Calculated properties

compound  space group  functional  atomic volume [Å^3/atom]
Mn3Al5  Cmmm  r2SCAN  14.2
Cs2YbF5  C2/m  r2SCAN  20.9
BaRuAl3  Pm-3m  r2SCAN  22.5
SrRh₄Sb₁₂  Im3̄  r2SCAN  24.4
PtAu7  Fm-3m  r2SCAN  17.2
Ba3Ni(CN)3  P63/m  r2SCAN  21.2
Ag₂NbV₂S₆  P1̄  r2SCAN  19.8
BaPt₂As₂  I4/mmm  r2SCAN  21.9
V2RhIr5  Amm2  r2SCAN  13.7
Ca2RhRuO6  P21/c  r2SCAN  11.3
Ru₂CrAl  P4/mmm  r2SCAN  13.1
K3TiO3(NH2)  P-1  r2SCAN  15.4
Fr2CO3·3H2O  P2/c  r2SCAN  13.6
Ba3Pd2As3  Cmcm  r2SCAN+rVV10  27.1
C₇H₅AgN₂  P2₁/c  r2SCAN+rVV10  9.9
Cs₃(HPO₄)(H₂PO₄)  Cm  r2SCAN  16.4